Calculated properties

hexagonal InGa2Sb3 (No. 186); r²SCAN; volume 31.0 A^3/atom